Computed values

SiH3SiH2SiH2 adsorbed on Si-terminated IrSi(011) (axes b < a < c) precovered with 2.5 CH2CHCH2 per nm² (surface cell area 1.57 nm²) was studied in rev-vdW-DF2 (remark: the layer rearranges into a higher form than its reference, and a lower one may exist; an adsorbate has partly split; an adsorbed state may be short-lived), where its shortest interfacial Si–Ir bond, adsorbate Si to surface Ir equals 2.34 angstrom, its shortest bond from adsorbate Si to surface Si equals 2.50 angstrom, its shortest interfacial H–Si bond, adsorbate H to surface Si equals 1.73 angstrom, its shortest interfacial H–Ir bond, adsorbate H to surface Ir equals 1.64 angstrom, its longest Si-H bond length in the adsorbate equals 1.85 angstrom and its r_max(Si–Si), adsorbate-internal bonds equals 2.72 angstrom.